Q: What does MACE-MPA-0 (machine-learned potential) give for Sr2RhMnN [No. 123] (remark: without LO-TO splitting)?
A: The top zone-centre optical mode is 458 1/cm.